Calculated properties

| Crystal | Symmetry | Case | Theory | Remark | ΔE_f [eV] |
|---|---|---|---|---|---|
| CdZn5S6 | P3m1 | neutral Li interstitial, 36-atom cell, from the pure elements | SevenNet-l3i5+D3(BJ) (machine-learned potential) | - | -0.64 |
| Si4Ge3C | P-43m | neutral C self-interstitial, 32-atom supercell, elemental reference states | LDA | doubtful: it includes the strain energy of another functional's geometry | 2.08 |